Calculated properties

According to r2SCAN+rVV10, ZnLaSiSb (Cmcm) has a calculated band gap of 0.00 eV.

At the r2SCAN+U level, Mn2Li6O5F3 (C2/m) (remark: the magnetic order is undecided) shows a magnetization M of 0.06 μ_B/atom.

At the r2SCAN+rVV10 level, Zn3NiTe5 (Pm) shows a calculated density of 6.21 g cm⁻³, an E_compound − E_competing phases of 44 meV per atom, a cohesive energy of 2.89 eV per atom and a density of states at the Fermi level of 0.18 per eV per atom.

According to r²SCAN, RuHfB2 (Pnma) has a shear modulus G of 138 GPa and a Young modulus of 351 GPa.

At the r²SCAN level, MnTi7HfB18 (C2) shows a calculated density of 5.42 g cm⁻³, an E_compound − E_competing phases of 31 meV per atom, a cohesive energy of 6.69 eV per atom and a density of states at the Fermi level of 0.13 per eV per atom.

At the r²SCAN level, IrGe (Pnma) shows a shear modulus G of 70 GPa and a Young modulus of 186 GPa.

At the r²SCAN level, a (11-26)-oriented surface of Ti5Si (R32) shows a surface formation energy of 2.25 J m-2.

According to spin-polarised G0W0 from HSE06 (with PBEsol+U's spin-orbit coupling added), TiCsO2 (I-42d) (start: HSE06) has an Eg (HSE06+G0W0+SOC) of 2.49 eV, a splitting between majority- and minority-spin CBMs (HSE06-based G0W0, SOC included) of 0.00 eV and an onset of unoccupied d states measured from EC (G0W0+SOC, HSE06 starting point) of 0.00 eV.

According to r²SCAN, Sc3Ge2 (Cmme) has a calculated density of 4.65 g cm⁻³, an E_compound − E_competing phases of 18 meV per atom, a cohesive energy of 4.87 eV per atom and a density of states at the Fermi level of 0.50 per eV per atom.

At the derived from evGW0 from r2SCAN and from G0W0 from r2SCAN level, Hf2ON2 (Immm) shows a ΔEg (evGW₀ − G₀W₀) of 0.09 eV.

At the r²SCAN level, Bi2Fe2O7 (Ima2) shows a stabilisation energy of the lowest-energy order found (collinear or non-collinear) with respect to the candidate's own magnetic order of 0.0 meV per magnetic atom, a non-collinear energy gain ΔE at fixed cell and atomic positions of 0.0 meV per magnetic atom, an energy gain of noncollinear order over the lowest collinear state of 0.0 meV per magnetic atom, a noncoplanar energy gain ΔE vs. the lowest collinear or coplanar spin arrangement of 0.0 meV per magnetic atom, a ΔE = E(FM) − E(lowest order, noncollinear included) of 73 meV per magnetic atom and a magnetisation μ₀M with spins free to rotate of 0.00 T.

According to r²SCAN, Be2FeB2 (C2/m) has a calculated density of 3.88 g cm⁻³, a cohesive energy of 4.90 eV per atom and a density of states at the Fermi level of 0.231 per eV per atom.

At the r²SCAN level, MnSbO4 (I41md) shows a cell volume per atom of 11.0 Å³/atom.

According to r²SCAN, ReFePt2 (I4/mmm) has a heat of formation of -0.07 eV per atom.

According to r²SCAN, Zn5Fe7Ti6 (P63/mmc) has a calculated density of 6.68 g cm⁻³, an E_compound − E_competing phases of 20 meV per atom, a cohesive energy of 4.01 eV per atom and a density of states at the Fermi level of 0.49 per eV per atom.

According to GGA-PBEsol, Ba2Ti5O9 (P4/mmm) has a calculated density of 5.67 g cm⁻³, an E_compound − E_competing phases of 43 meV per atom and a density of states at the Fermi level of 0.38 per eV per atom.

At the r²SCAN level, Be4Pd3Co2 (I4/mmm) shows a heat of formation of -0.42 eV per atom.

According to r²SCAN, ZrSi2N4 (Pbca) has a calculated density of 4.31 g cm⁻³, an E_compound − E_competing phases of 46 meV per atom and a cohesive energy of 6.29 eV per atom.

At the r2SCAN+U level, MoFeLaSrO6 (P21) shows a cell volume per atom of 12.5 Å³/atom.

According to HSEsol, Ba3In2P4 (C2/c) has a magnetization M of 0.00 μ_B/atom.

According to r²SCAN, Cu3O5B (P21/c) has a heat of formation of -1.22 eV per atom.

According to r²SCAN, TaGa2O5 (P-1) has a magnetization M of 0.00 μ_B/atom.

At the r2SCAN+rVV10 level, In5As3N2 (P21) (nonmagnetic calculation) shows a calculated density of 6.10 g cm⁻³, a cohesive energy of 3.41 eV per atom and a density of states at the Fermi level of 0.007 per eV per atom.

At the r2SCAN+rVV10 level, ordered Hg0.4Zn0.6Te (P-4m2) shows a heat of formation of -0.37 eV per atom.